| compound | system | functional | min. nonbonded d(Ti···N), Ti in adsorbate, N in surface [angstrom] | largest change in Ti-O bond length on adsorption [angstrom] |
|---|---|---|---|---|
| Ti(OiPr)4 adsorbed on a free monolayer of h-BN | molecular adsorption, coverage 0.74 nm⁻² | r2SCAN+rVV10 | 3.67 | -0.011 |